Simulation summary

compound  system  method  remark  result
amorphous HfO₂ with 6.7 OH/nm²  reaction O-H* + Y(MeCp)3 → O-Y(MeCp)2* + MeCpH (Y(MeCp)3 = tris(methylcyclopentadienyl)yttrium) at a full inhibitor layer of butanethiol (bound by BuSH + OH* → C4H9S* + H2O; 3.3 per nm²), less one molecule per cell,, 1.19 nm² slab cell, gas phase at 10 Pa  transition-state theory on rev-vdW-DF2//r²SCAN+rVV10  not checked against measurements; an unconfirmed saddle; one patch of a glass that a learned potential made; the separated products may be too high; with estimated vibrations  log10 of the net rate per site in s⁻¹, ignoring competing reactions (150 °C) 2.6; log10 of the net rate per site in s⁻¹, ignoring competing reactions (250 °C) 1.6; log10 of the net rate per site in s⁻¹, ignoring competing reactions (350 °C) 0.9
bare Cu(111)  reaction 2 PC6H6O3* → PC6H6O2* + PC6H5O3* + HO* at a full inhibitor layer of phenylphosphonic acid (bound by PhPO3H2 → PC6H6O3* + ½ H2; 4.7 per nm²), 1.48 nm² cell  transition-state theory on r²SCAN+rVV10  this method missed its lab check on layers' densities and losses; faster ways of decomposing weren't searched; other bonds change too; the product can fall back, so it assumes a further step that takes 1 s; the products may lie far above their lowest places; with estimated vibrations  log10 of the net rate per site in s⁻¹, ignoring competing reactions (150 °C) -25.0; log10 of the net rate per site in s⁻¹, ignoring competing reactions (250 °C) -20.2; log10 of the net rate per site in s⁻¹, ignoring competing reactions (350 °C) -16.9; log10 of the net rate per site in s⁻¹, ignoring competing reactions (450 °C) -14.6
amorphous SiO₂ with 4.1 OH/nm²  reaction O-H* + MoO2Cl2 → O-MoO2Cl* + HCl at a full inhibitor layer of (dimethylamino)dimethyl(octyl)silane (bound by SiMe2(nOct)(NMe2) + H* → SiC10H23* + C2H7N; 2.8 per nm²), less one molecule per cell,, 1.45 nm² slab cell, gas phase at 10 Pa  transition-state theory on optB88-vdW//r²SCAN+rVV10  not checked against measurements; one patch of a glass that a learned potential made; the reference layer relaxed to a lower form; the slab has a lower form; with estimated vibrations  log10 of the net rate per site in s⁻¹, ignoring competing reactions (250 °C) -3.2; log10 of the net rate per site in s⁻¹, ignoring competing reactions (400 °C) -2.8; log10 of the net rate per site in s⁻¹, ignoring competing reactions (550 °C) -2.5